At the r2SCAN+rVV10 level, SrBe$_4$SnO$_7$ [F$\bar{4}$3m] shows an elastic shear modulus of 127 GPa and a Young's modulus E of 314 GPa.
According to r2SCAN+rVV10, a (213)-oriented surface of Ta$_2$Co$_2$AlSb [I$\bar{4}$2d] (spin-paired calculation) (remark: may be polar) has a specific surface energy of 2.77 J m⁻².